DFT results

crystal, symmetry, theory, remark, net magnetic moment [μB per atom]
B₂Mo₂Rh, Pnnm, DFT (r2SCAN), -, 0.0
Be₂MgN₂, P3̄m1, hybrid DFT (HSE06), -, 0.0
chalcopyrite CdP₂Si, -, hybrid DFT (HSE06), -, 0.0
CaRh₂Si₂, I4/mmm, DFT (r2SCAN), -, 0.0
Ba2CuO2I, P21/m, r2SCAN+rVV10, -, 0.0
Pt₂Sr₃Zn, Pnma, DFT-PBEsol, -, 0.0
Ba₂Bi, I4/mmm, DFT (r2SCAN), -, 0.0
Gd₃In₂Ni₆, Im3̄m, DFT (r2SCAN), the magnetic order is undecided, 2.0
N₂Ti₃, R3̄c, DFT-PBEsol, -, 0.0
chalcopyrite As₂CdSn, -, r2SCANh, -, 0.0
Cs4KLiGa2F12, R-3m, r2SCAN+rVV10, -, 0.0
CsK2CrO4, I-42m, r2SCAN+U, the magnetic order is undecided, 0.1